First-principles data

compound  system  method  Sc(central)–N(leaving) Wiberg index  partial charge on the central Sc from IAO population analysis [e]  intrinsic atomic orbital (IAO) charge of the departing nitrogen [e]  WBI(Sc–F, new bond)
intermediate state in Sc-N bond cleavage by HF(aq) in ScN modeled as the cluster ScCl2(H2O)-NHSc(OH)2(H2O)  3 further explicit waters, etchant at 1 mol/L, a path on which the metal first binds the new group; at this point: with the bond whole and a new group other than water on the metal  ωB97M-V/SMD//B3LYP-D4  0.51  1.18  -0.99  0.52